{"formula": "Ti2Rh", "sg": "I4/mmm", "case": "Lu substituting for Rh, 1 in 9", "xc": "OFR2", "remark": "doubtful: it includes the strain energy of another functional's geometry", "substitution energy [eV]": 3.8}
{"formula": "TaRh2Al", "sg": "P4/mmm", "case": "(110) surface, 10.2 Å film", "xc": "HSE03", "density of states within about 0.2 eV of the Fermi level [states/eV per atom]": 0.529}